Simulation summary

HSE06 + Boltzmann transport with a constant mean free path run on YPt2Si (Pnma), r2SCAN structure, axes c < b < a (remark: the same calculation in r2SCAN missed its lab check) finished: nH(295 K) from the magnitude of the mean Hall coefficient = 0.943 ×10²² cm⁻³, μH/λ at 295 K (mean free path λ in nm) = 2.57 cm²/Vs